According to Meep, on r²SCAN with the gap of HSE06, CsCaInS3 (space group Cmcm) (gap: HSE06) has a mask's difference in best focus between two pitches of 9.6 nm and a contrast of the mask's dense lines of 99.8 %. According to an index that was given by hand, AgSn2As3 (silver tin arsenide) (space group Cc) (gap: HSE06) (remark: with an index that was given by hand) has a mask's difference in best focus between two pitches of 6.8 nm, a thickness for an optical density of 3 at 193 nm of 49 nm, a contrast of the mask's dense lines of 94.1 %, a film's refractive index n at 193 nm of 1.75 and a film's extinction coefficient k at 193 nm of 2.19. According to Meep, on r²SCAN with the gap of HSE06, MgPdO3 (space group R-3) (gap: HSE06) has a mask's difference in best focus between two pitches of 9.4 nm and a contrast of the mask's dense lines of 92.7 %. At the Meep, on PBEsol level, intermetallic PaAuSn (space group P63/mmc) (gap: HSE06) shows a mask's difference in best focus between two pitches of 11.5 nm and a contrast of the mask's dense lines of 92.2 %. According to an index that was given by hand, intermetallic CaSc4Rh5 (space group P4/mmm) (gap: HSE06) (remark: with an index that was given by hand) has a mask's difference in best focus between two pitches of 5.9 nm, a thickness for an optical density of 3 at 193 nm of 48 nm, a contrast of the mask's dense lines of 95.3 %, a film's refractive index n at 193 nm of 2.00 and a film's extinction coefficient k at 193 nm of 2.20. According to Meep, on r²SCAN with the gap of HSE06, BiAuO2 (bismuth gold oxide) (space group P21/m) (gap: HSE06) has a mask's difference in best focus between two pitches of 6.6 nm and a contrast of the mask's dense lines of 99.1 %. According to Meep, on r²SCAN, intermetallic Sc2ZrRu3 (space group P-3m1) (gap: HSE06) has a mask's difference in best focus between two pitches of 13.1 nm and a contrast of the mask's dense lines of 90.9 %. According to Meep, on r²SCAN+rVV10 with the gap of HSE06, Cu7Bi8AgO8Se2S6 (space group Pm) (gap: HSE06) has a mask's difference in best focus between two pitches of 6.4 nm and a contrast of the mask's dense lines of 98.3 %. At the Meep, on PBEsol level, TiWAs2 (titanium tungsten arsenide) (space group P-6m2) (gap: HSE06) shows a mask's difference in best focus between two pitches of 7.5 nm and a contrast of the mask's dense lines of 92.9 %.